Computed values

reaction of adsorbed AlI with adsorbed H to form adsorbed Al and adsorbed HI on Al-terminated Al3Ti(110)
functional: r2SCAN+rVV10//rev-vdW-DF2
remark: this method puts whole depositions too far uphill
reaction energy (each species adsorbed separately): 1.75 eV

reaction Ru(Me-amd)* → Ru* + Me-amd* on Ru(10-11), Me-amd: N,N'-dimethylacetamidinate
functional: RPBE//rev-vdW-DF2
remark: this method puts whole depositions too far uphill
reaction energy (each species adsorbed separately): -0.46 eV

a-Si3N4 with 4.3 NH2/nm² and 4.3 NH/nm², reaction N-H* + MoCl5 → N-MoCl4* + HCl at a full inhibitor layer of CF3C2H4SH (bound by CF3C2H4SH + NH2* → C3H4SF3* + NH3; 3.4 per nm²), less one molecule per cell,, 1.16 nm² surface unit cell
functional: HSE06-D3(BJ)//r2SCAN+rVV10
remark: not checked against measurements; its edge-sharing tetrahedra may be unusually reactive; one patch of a glass that a learned potential made; the reference layer relaxed to a lower form; the slab has a lower form
reaction energy (from the separated reactants to the separated products): -0.29 eV

hydrogenated amorphous silicon carbide (SiC:H) with 42% H (modelled as Si40C44H60), reaction Si-CH3 + NH3 → Si-NH2 + CH4 of one molecule with one Si-CH3 bond, at one 1.89 Å bond picked as typical, with the attacked Si bonded to 4 C, and the leaving C to 3 H and 1 Si at angles of 111°, 111° and 112° to the bond
functional: rev-vdW-DF2 on r2SCAN+rVV10 geometries
remark: the same calculation in r2SCAN+rVV10 missed its lab check on reaction energies; the glass is a bond-switching model
reaction energy (from the free gas and the empty glass, with the by-product removed to the gas, negative if favourable): -0.67 eV

bare W(110), reaction HfCp(NMe2)3 → C11H22HfN3* + H* (by C-H scission; HfCp(NMe2)3 = (cyclopentadienyl)tris(dimethylamido)hafnium) at a full inhibitor layer of acetylacetone (enol) (bound by Hacac → C5H7O2* + ½ H2; 2.7 per nm²), 1.48 nm² cell
functional: rev-vdW-DF2//r2SCAN+rVV10
remark: not checked against measurements; a product has no bond to the surface, and might desorb
reaction energy (from the separated reactants to the adsorbed products): 0.52 eV

pristine Cu(111), reaction Hf(NO3)4 → HfN4O12* (with its ring open) at a full inhibitor layer of acetylacetone (enol) (bound by Hacac → C5H7O2* + ½ H2; 2.7 per nm²), less one molecule per cell,, 1.48 nm² surface unit cell
functional: optB88-vdW//r2SCAN+rVV10
remark: not checked against measurements
reaction energy (from the separated reactants to the adsorbed products): -3.09 eV

a-HfO2, reaction Hf-O + H2 → Hf-H + H-O of one molecule with one Hf-O bond, minimum from a search over such bonds
functional: r2SCAN+rVV10
remark: this method missed its lab check on reaction energies; a learned potential made the glass; the search is unsure in glasses with a metal; the attacked bond doesn't fully break
reaction energy (from the free gas and the empty glass, negative if favourable): 0.14 eV

decomposition of adsorbed Mo(N(CH3)2)2 to adsorbed Mo(N(CH3)2) and adsorbed N(CH3)2 on the (111) surface of molybdenum
functional: rev-vdW-DF2
remark: this method puts whole depositions too far uphill
reaction energy (each species adsorbed separately): 0.08 eV

elementary step C2H5* + * → C2H4* + H* on Ir(211)
functional: RPBE//rev-vdW-DF2
remark: not checked against measurements
reaction energy (each species adsorbed separately): -0.59 eV

pristine tetragonal SrTiO3(001) with SrO termination, etch step HBr(g) → Br (on 2 Sr) + H (on 1 O) (HBr splitting its H-Br bond, starting over Sr and O), surface unit cell of 1.21 nm²
functional: ωB97M-V//r2SCAN+rVV10
remark: not checked against measurements
reaction energy (from the separated reactants to the product): -2.90 eV

reaction NH2* + O* → NH* + OH* on Ni/Si-terminated NiSi(010) (axes b < a < c)
functional: RPBE//rev-vdW-DF2
remark: not checked against measurements
reaction energy (each species adsorbed separately): 0.17 eV

the reaction SiF3I* → SiF2I* + F* on Ru/Si-terminated CsCl-type RuSi(110)
functional: optB88-vdW//rev-vdW-DF2
remark: not checked against measurements
reaction energy (each species adsorbed separately): -0.85 eV

CCHCHCCO* → CCHCHC* + CO* on Rh(211)
functional: rev-vdW-DF2
remark: not checked against measurements
reaction energy (each species adsorbed separately): -1.00 eV

Si0.5Ge0.5(100)-(2×1), with one H on each dimer atom, etch step Cl2(g) → Cl (on a further Si) + Cl (on a further Si), with the surface's Ge-Si and Ge-Si parted (the first reaction of Cl2 near the Ge-Ge back bond of (*Ge)2(*SiH)GeH), 1.22 nm² cell
functional: rev-vdW-DF2//r2SCAN+rVV10
remark: not checked against measurements; its electronic state is in doubt; one random arrangement of the alloy; the path was followed in a higher electronic state
reaction energy (from the separated reactants to the product): -1.33 eV

H/Si(100)-(2×1) at one H per dimer atom, reaction Si-H* + Hf(MeCp)2Me2 → Si-Hf(MeCp)2Me* + CH4 (Hf(MeCp)2Me2 = dimethylbis(methylcyclopentadienyl)hafnium), 1.18 nm² surface unit cell
functional: r2SCAN+rVV10
remark: not checked against measurements
reaction energy (from the separated reactants to the adsorbed products): -1.24 eV
reaction energy (from the separated reactants to the separated products): -1.06 eV
desorption energy of the gaseous product: 0.18 eV

reaction ring-C6* → chain-C6* on Si-terminated IrSi(011) (axes b < a < c), chain-C6: a chain of bare carbon atoms, ring-C6: a ring of bare carbon atoms
functional: r2SCAN+rVV10//rev-vdW-DF2
remark: not checked against measurements
reaction energy (each species adsorbed separately): 0.01 eV